DFT results

[HSE06] Mg2SnGeN4 (Pmn2_1), vacancy on the germanium sublattice: transition level above valence band (+1/0) = 1.71 eV, transition level below conduction band (+1/0) = 1.02 eV
[r²SCAN+rVV10 with HSE06 band edges] 4H-SnS2 (P63mc), Eu on Sn's site: transition level above valence band (+1/0) = 0.35 eV, transition level below conduction band (+1/0) = 1.80 eV, transition level above valence band (0/-1) = 0.88 eV, transition level below conduction band (0/-1) = 1.27 eV
[HSE06] laurionite-type lead hydroxyiodide, carbon at the oxygen position (remark: further charges may be stable): transition level above valence band (+4/+3) = 0.16 eV, transition level below conduction band (+4/+3) = 3.52 eV, transition level above valence band (+3/+2) = 0.66 eV, transition level below conduction band (+3/+2) = 3.02 eV, transition level above valence band (+2/+1) = 1.67 eV, transition level below conduction band (+2/+1) = 2.02 eV
[r²SCAN] LuCu2O4(110) surface (C2/c), terminated by a half-occupied layer of Cu over LuO, from the bulk band edges: ionization energy = 5.68 eV